According to RPBE//rev-vdW-DF2, CH3C-covered Al/Rh-terminated RhAl(110) (A = 1.01 nm²) (remark: not checked against measurements) has a mean reaction energy per adsorbate for forming the adlayer from CH4(g) and H2(g), at 7.9 nm⁻² of 3.37 eV, a mean reaction energy per adsorbate for forming the adlayer from CH4(g) and H2(g), at 8.9 nm⁻² of 3.54 eV and a mean reaction energy per adsorbate for forming the adlayer from CH4(g) and H2(g), at 9.9 nm⁻² of 3.67 eV.
At the RPBE//rev-vdW-DF2 level, Si-terminated HfSi(210) (unit cell with b < c < a) with an adsorbed layer of CH3O (A = 1.07 nm²) (remark: not checked against measurements) shows an E_f/adsorbate (mean) at 0.9 per nm², gas references CH4, H2O and H2 of 0.15 eV, an E_f/adsorbate (mean) at 1.9 per nm², gas references CH4, H2O and H2 of 0.14 eV, an E_f/adsorbate (mean) at 3.7 per nm², gas references CH4, H2O and H2 of 0.20 eV, an E_f/adsorbate (mean) at 5.6 per nm², gas references CH4, H2O and H2 of 0.50 eV and an E_f/adsorbate (mean) at 7.5 per nm², gas references CH4, H2O and H2 of 0.70 eV.
According to r²SCAN+rVV10//rev-vdW-DF2, layer of Si adatoms on the (111) surface of Ni (A = 0.85 nm²) (remark: not checked against measurements; at best metastable in rev-vdW-DF2) has a mean reaction energy per adsorbate for forming the adlayer from SiH4(g) and H2(g), at 15.3 nm⁻² of -0.77 eV and a mean reaction energy per adsorbate for forming the adlayer from SiH4(g) and H2(g), at 16.5 nm⁻² of -0.70 eV.
At the optB88-vdW//rev-vdW-DF2 level, an adlayer of CH on Si-terminated NbSi2(10-12) (1.53 nm² cell) (remark: not checked against measurements; the surface itself rearranges) shows a mean reaction energy per adsorbate for forming the adlayer from CH4(g) and H2(g), at 7.8 nm⁻² of 1.19 eV, a mean reaction energy per adsorbate for forming the adlayer from CH4(g) and H2(g), at 9.8 nm⁻² of 1.27 eV and a mean reaction energy per adsorbate for forming the adlayer from CH4(g) and H2(g), at 10.4 nm⁻² of 1.31 eV.